First-principles data

[mBEEF] HfRu2Ti [P4/mmm], on the lattice of HfRu2In: calculated band gap = 0.00 eV
[OFR2] MgLaAgSi2 [F222]: calculated band gap = 0.00 eV
[GW (G0W0@r²SCAN)] ZnAl4P4S [R3m]: calculated band gap = 2.51 eV
[DFT-r2SCAN] Mg3BeSe2Te2 [R3m]: calculated band gap = 2.27 eV